We ran DFT-r2SCAN on an O vacancy with 2 N in place of 2 O beside it near the interface of amorphous La2O3 on amorphous SiO2 (1.8 Å into the amorphous La2O3 from interface 1) (remark: one site in one model; a metastable level in HSE06; the glass itself may hold the carrier; a lower electronic state wasn't relaxed; the defect moves or rebonds away from this site; includes a wider rearrangement of the stack; the same calculation in HSE06 missed its lab check) and found that its (-1/-2) charge transition level above the VBM of amorphous La₂O₃ is 3.68 eV. We ran TASK on near-interfacial V_O in an amorphous La₂O₃/HfO₂ bilayer, both layers amorphous (site with 3 Hf and 1 La neighbors in amorphous HfO₂, 1.2 Å away from interface 2) (remark: one site in one model; a lower structure may be missing; the same calculation in HSE06 missed its lab check) and found that its (+2/0) charge transition level above the VBM of amorphous La₂O₃ is 3.76 eV.